DFT results

crystal  symmetry  method  remark  result  measured
Mg3Sc4Rh  P4/mmm  SevenNet-0 (machine-learned potential)  doubtful: it relaxed to a cell whose proportions differ from the given one's by over 8%  C44 21.66 GPa; Voigt-Reuss-Hill Poisson ratio ν_VRH 0.397; vL (polycrystal) 4.741 km s⁻¹; aggregate shear-wave velocity VS 1.963 km s⁻¹; elastic-constant Debye temperature TD 237.6 K  -
MoCuPt  I4mm  PET-OMAD-S (machine-learned potential)  -  C44 133.6 GPa; Voigt-Reuss-Hill Poisson ratio ν_VRH 0.310; vL (polycrystal) 4.974 km s⁻¹; aggregate shear-wave velocity VS 2.608 km s⁻¹; elastic-constant Debye temperature TD 361.7 K  -
Nb4TaMo  #164  MACE-MPA-0 (machine-learned potential)  -  C44 56.39 GPa; Voigt-Reuss-Hill Poisson ratio ν_VRH 0.438; vL (polycrystal) 4.788 km s⁻¹; aggregate shear-wave velocity VS 1.597 km s⁻¹; elastic-constant Debye temperature TD 207.3 K  -
Ti6ZnSi  #187  PBEsol  -  C44 64.54 GPa; Voigt-Reuss-Hill Poisson ratio ν_VRH 0.314; vL (polycrystal) 6.336 km s⁻¹; aggregate shear-wave velocity VS 3.299 km s⁻¹; elastic-constant Debye temperature TD 442.6 K  -
CdZnSn2As4  I-4  PBEsol  -  C44 37.05 GPa; Voigt-Reuss-Hill Poisson ratio ν_VRH 0.294; vL (polycrystal) 4.105 km s⁻¹; aggregate shear-wave velocity VS 2.217 km s⁻¹; elastic-constant Debye temperature TD 247.3 K  -
Mg3TiPd4  #123  PET-OMat-S (machine-learned potential)  -  C44 56.87 GPa; Voigt-Reuss-Hill Poisson ratio ν_VRH 0.367  -
CsNaSe  #187  PET-OMAD-S (machine-learned potential)  -  C44 6.89 GPa; Voigt-Reuss-Hill Poisson ratio ν_VRH 0.258; vL (polycrystal) 2.912 km s⁻¹; aggregate shear-wave velocity VS 1.663 km s⁻¹; elastic-constant Debye temperature TD 168.5 K  -
LaRuGeN  #129  PET-OMat-S (machine-learned potential)  -  C44 57.08 GPa; Voigt-Reuss-Hill Poisson ratio ν_VRH 0.315; vL (polycrystal) 5.173 km s⁻¹; aggregate shear-wave velocity VS 2.689 km s⁻¹; elastic-constant Debye temperature TD 344.1 K  -
ZrPd8  I4/mmm  PET-OMat-S (machine-learned potential)  -  C44 80.08 GPa; highest Γ-point phonon frequency of the simulation cell 190.2 cm-1; Voigt-Reuss-Hill Poisson ratio ν_VRH 0.346; vL (polycrystal) 4.612 km s⁻¹; aggregate shear-wave velocity VS 2.236 km s⁻¹; elastic-constant Debye temperature TD 298.2 K  -
Ti2AlAg  #123  EAM (force field)  -  C44 33.68 GPa; Voigt-Reuss-Hill Poisson ratio ν_VRH 0.372; vL (polycrystal) 4.633 km s⁻¹; aggregate shear-wave velocity VS 2.091 km s⁻¹; elastic-constant Debye temperature TD 269.3 K  -
MgNiPd2  #123  PBEsol  -  C44 98.35 GPa; Voigt-Reuss-Hill Poisson ratio ν_VRH 0.358; vL (polycrystal) 4.916 km s⁻¹; aggregate shear-wave velocity VS 2.313 km s⁻¹; elastic-constant Debye temperature TD 323.8 K  -
V2Ag3  #139  MACE-MPA-0 (machine-learned potential)  -  C44 49.89 GPa; Voigt-Reuss-Hill Poisson ratio ν_VRH 0.380; vL (polycrystal) 4.061 km s⁻¹; aggregate shear-wave velocity VS 1.784 km s⁻¹; elastic-constant Debye temperature TD 236.9 K  -
Ti2TaGe  #225  PBEsol  -  C44 86.26 GPa; intraband plasma frequency ωp (isotropic average) 4.013 eV; direction-averaged ρλ 11.17 10⁻¹⁶ Ω m²; Voigt-Reuss-Hill Poisson ratio ν_VRH 0.341; vL (polycrystal) 5.043 km s⁻¹; aggregate shear-wave velocity VS 2.478 km s⁻¹  -
CaPdRuSi2  #119  MACE-MPA-0 (machine-learned potential)  -  C44 51.09 GPa; Voigt-Reuss-Hill Poisson ratio ν_VRH 0.301; vL (polycrystal) 5.443 km s⁻¹; aggregate shear-wave velocity VS 2.902 km s⁻¹; elastic-constant Debye temperature TD 374.3 K  -
BaZnAsI  #166  rVV10  -  C44 9.76 GPa; Voigt-Reuss-Hill Poisson ratio ν_VRH 0.287  -
PdS  #131  r²SCAN  -  C44 12.84 GPa; highest Γ-point phonon frequency of the simulation cell 413.1 cm-1; Voigt-Reuss-Hill Poisson ratio ν_VRH 0.409; vL (polycrystal) 4.790 km s⁻¹; aggregate shear-wave velocity VS 1.876 km s⁻¹; elastic-constant Debye temperature TD 238.0 K  -
ferroelectric LiNbO3  R3c  PBEsol  -  C44 61.67 GPa; Voigt-Reuss-Hill Poisson ratio ν_VRH 0.258; vL (polycrystal) 6.637 km s⁻¹; aggregate shear-wave velocity VS 3.792 km s⁻¹; elastic-constant Debye temperature TD 572.8 K  C44 60 GPa (single crystal, constant field), Poisson's ratio 0.258 (trigonal, single crystal, 293 K, Hill average of single-crystal constants, adiabatic, resonance), longitudinal speed of sound 7.4 km/s, transverse speed of sound 3.777 km/s (trigonal, single crystal, 293 K, Hill average of single-crystal constants, adiabatic, resonance), Debye temperature 583 K (4 to 10 K, calorimetric, niobium-rich crystal, heat capacity)
BaZn4Ge2Si  #123  SevenNet-l3i5 (machine-learned potential)  -  C44 21.50 GPa; Voigt-Reuss-Hill Poisson ratio ν_VRH 0.346; vL (polycrystal) 3.581 km s⁻¹; aggregate shear-wave velocity VS 1.737 km s⁻¹; elastic-constant Debye temperature TD 212.7 K  -
CaHgZn2Te4  #82  PET-OMat-S (machine-learned potential)  -  C44 14.54 GPa; Voigt-Reuss-Hill Poisson ratio ν_VRH 0.354; vL (polycrystal) 3.050 km s⁻¹; aggregate shear-wave velocity VS 1.448 km s⁻¹; elastic-constant Debye temperature TD 148.5 K  -
ZrNiGe  #189  MACE-MPA-0 (machine-learned potential)  -  C44 120.8 GPa; Voigt-Reuss-Hill Poisson ratio ν_VRH 0.285; vL (polycrystal) 5.746 km s⁻¹; aggregate shear-wave velocity VS 3.151 km s⁻¹; elastic-constant Debye temperature TD 416.2 K  -
BaMg4Sn2Si  #123  PET-MAD-S 1.6 (machine-learned potential)  -  C44 34.01 GPa; Voigt-Reuss-Hill Poisson ratio ν_VRH 0.196; vL (polycrystal) 4.748 km s⁻¹; aggregate shear-wave velocity VS 2.919 km s⁻¹; elastic-constant Debye temperature TD 323.3 K  -
V2IrC  #160  PET-OMAD-S (machine-learned potential)  -  C44 111.5 GPa; Voigt-Reuss-Hill Poisson ratio ν_VRH 0.297; vL (polycrystal) 6.297 km s⁻¹; aggregate shear-wave velocity VS 3.385 km s⁻¹; elastic-constant Debye temperature TD 502.8 K  -
CdAlSbSe  #160  PET-OMat-S (machine-learned potential)  -  C44 18.62 GPa; Voigt-Reuss-Hill Poisson ratio ν_VRH 0.300; vL (polycrystal) 3.942 km s⁻¹; aggregate shear-wave velocity VS 2.108 km s⁻¹; elastic-constant Debye temperature TD 225.8 K  -
NaRhTe2  #166  PET-MAD-S 1.6 (machine-learned potential)  -  C44 15.05 GPa; Voigt-Reuss-Hill Poisson ratio ν_VRH 0.301; vL (polycrystal) 3.334 km s⁻¹; aggregate shear-wave velocity VS 1.780 km s⁻¹; elastic-constant Debye temperature TD 202.2 K  -
AlB2-type ScB2  -  PET-OMAD-S (machine-learned potential)  -  C44 169.7 GPa; Voigt-Reuss-Hill Poisson ratio ν_VRH 0.120; vL (polycrystal) 10.58 km s⁻¹; aggregate shear-wave velocity VS 6.951 km s⁻¹; elastic-constant Debye temperature TD 1058 K  Debye temperature 790 K (calorimetric)
Ta2MoNi  #123  EAM (force field)  -  C44 86.25 GPa; Voigt-Reuss-Hill Poisson ratio ν_VRH 0.332; vL (polycrystal) 4.377 km s⁻¹; aggregate shear-wave velocity VS 2.196 km s⁻¹; elastic-constant Debye temperature TD 294.2 K  -
ZnYSn2  #139  PET-OMat-S (machine-learned potential)  -  C44 37.12 GPa; Voigt-Reuss-Hill Poisson ratio ν_VRH 0.248; vL (polycrystal) 3.960 km s⁻¹; aggregate shear-wave velocity VS 2.294 km s⁻¹; elastic-constant Debye temperature TD 264.3 K  -
CaAg2GaS4  #121  MACE-MPA-0 (machine-learned potential)  -  C44 12.96 GPa; Voigt-Reuss-Hill Poisson ratio ν_VRH 0.338; vL (polycrystal) 4.212 km s⁻¹; aggregate shear-wave velocity VS 2.082 km s⁻¹; elastic-constant Debye temperature TD 251.1 K  -
MgCd2Se3  P-3m1  PBEsol  -  C44 37.16 GPa; Voigt-Reuss-Hill Poisson ratio ν_VRH 0.282; vL (polycrystal) 4.328 km s⁻¹; aggregate shear-wave velocity VS 2.385 km s⁻¹; elastic-constant Debye temperature TD 283.4 K  -
AgHg2GaTe4  #121  SG4  -  C44 21.49 GPa; Voigt-Reuss-Hill Poisson ratio ν_VRH 0.347; vL (polycrystal) 3.043 km s⁻¹; aggregate shear-wave velocity VS 1.472 km s⁻¹; elastic-constant Debye temperature TD 155.0 K  -
Hf2AlB6  P6/mmm  MACE-MPA-0 (machine-learned potential)  -  C44 137.3 GPa; Voigt-Reuss-Hill Poisson ratio ν_VRH 0.198; vL (polycrystal) 6.492 km s⁻¹; aggregate shear-wave velocity VS 3.984 km s⁻¹; elastic-constant Debye temperature TD 618.1 K  -
LaAu5  #123  PET-OMAD-S (machine-learned potential)  -  C44 30.96 GPa; Voigt-Reuss-Hill Poisson ratio ν_VRH 0.429  -